| compound | symmetry | system | theory | result |
|---|---|---|---|---|
| Ba2HgAsBi | Cmc21 | (100) surface, 9.5 Å film | DFT-PBEsol | average nearest-neighbor distance ⟨d_NN⟩ 2.933 Å; vertical distance between the film's topmost and bottommost nuclei 7.416 Å; shortest nearest-neighbor distance 2.627 Å |
| SnGeSeTe (11-20) surface | R3m | t_film = 10.5 Å | DFT (r2SCAN) | average nearest-neighbor distance ⟨d_NN⟩ 2.677 Å; vertical distance between the film's topmost and bottommost nuclei 8.498 Å; shortest nearest-neighbor distance 2.599 Å |
| Ag2TeS3 (010) surface | Cc | t_film = 5.7 Å | hybrid DFT (HSE06) | average nearest-neighbor distance ⟨d_NN⟩ 2.410 Å; vertical distance between the film's topmost and bottommost nuclei 4.801 Å; shortest nearest-neighbor distance 2.347 Å |
| ZrAu2 | - | (100) film, roughly 7 Å in thickness, outermost Au sites occupied by Ag | DFT-PBEsol | average nearest-neighbor distance ⟨d_NN⟩ 2.772 Å; vertical height h between the lowest and highest atoms 5.287 Å; nearest-neighbour distance from a substitution site to the rest of the slab 2.827 Å |